First-principles data

Crystal  Symmetry  Theory  N(EF) including spin-orbit coupling [per eV per atom]
monoclinic Au-Ga-Bi compound Au₂GaBi  C2/m, #12  r²SCAN  0.40